First-principles data

the reaction CH3N* → CH2N* + H* on Ru(10-11) was studied in r2SCAN+rVV10//rev-vdW-DF2 (remark: not checked against measurements), where its reaction energy (each species adsorbed separately) equals -0.10 eV.